Calculated properties

We ran PET-OMAD-S (machine-learned potential) on chalcopyrite MgSiN$_2$ (-2.4% biaxial strain in the (001) plane) and found that its E$_{strained}$ − E$_{unstrained}$ is 6.560 meV/atom and its average in-plane stress (σ$_{xx}$ + σ$_{yy}$)/2 (tensile > 0) is -4.228 GPa.